Computed values

formula  case  functional  remark  binding energy (positive if bound) relative to interstitial F 4.7 Å into the amorphous Si4O5N2 (Fermi level at the VBM of Si) [eV]  binding energy (positive if bound) relative to interstitial F 4.7 Å into the amorphous Si4O5N2 (Fermi level at mid-gap of Si) [eV]  binding energy (positive if bound) relative to interstitial F 4.7 Å into the amorphous Si4O5N2 (Fermi level at the CBM of Si) [eV]
a Si dangling bond (backed by two N and one O) with added F near the interface of Si4O5N2 on Si(001)  4.1 Å into the amorphous Si4O5N2 from interface 1  HSE06  one site in one model; the site was built around H, so may be tight; a lower structure may be missing; not checked against measurements  2.52  1.95  1.39